[r2SCAN] Bi6TeO12(10-10) slab (#148): surface formation energy = 0.31 J/m^2
[r2SCAN+rVV10] Bi3InTe6 (#160), neutral vacancy on the Te sublattice (VTe), tellurium chemical potential at its upper limit: formation energy E_f = 1.44 eV
[r2SCAN] Ir3Ge7-type Mo3Sb7(100) slab: WF = 4.73 eV
[r2SCAN] Ru63Rh (#42): volumetric mass density = 12.44 g/cm3, decomposition energy (negative if stable) = 2 meV/atom, cohesive energy = 6.28 eV/atom, density of states at the Fermi level = 0.73 per eV per atom
[RPBE] Cu8Si(301) slab (#139): O adsorption energy (RPBE) = 0.18 eV
[r2SCAN] KNaSe2O7 (#2): volumetric mass density = 3.32 g/cm3, decomposition energy (negative if stable) = -10 meV/atom, cohesive energy = 3.64 eV/atom
[r2SCAN] WRu7 (#187): bulk modulus = 336 GPa
[r2SCAN+U] Cr8SnMo7F48 (#148): bulk modulus = 30 GPa
[r2SCAN] Ca3CoRhO6 (#167): cell volume per atom = 11.8 Å^3/atom
[r2SCAN] Ag2CuAsSe4 (#121): ΔE_f = -0.10 eV/atom
[the study of a defect (r2SCAN, along one configuration coordinate)] KLaMo2O8 (C2/c), Nb on Mo's site: Huang-Rhys factor of the defect = 23.6, acceptor-related photoluminescence bandwidth (room temperature) = 0.693 eV
[r2SCAN+U] Th2S3-type Ti2O3 (#62), neutral vacancy on the Ti sublattice (VTi): vacancy-induced change in total magnetic moment = 0.00 Bohr magnetons
[r2SCAN+DMFT at 600 K] Ruddlesden-Popper Sr2MoO4, double counting: following, kelvin: 600: minimum of the magnetic-ion character at the VBM and at the CBM (DMFT, 0 if gapless or if the gap is set by a wide band) = 0.00 %
[r2SCAN] Cu4FeSe4(112) slab (#121): E_ads(H) from r2SCAN = 0.00 eV
[r2SCAN] A15 Ti3Pd(321) slab: WF = 3.57 eV
[r2SCAN] Y5Ge2O12 (C2/m): bulk modulus = 168 GPa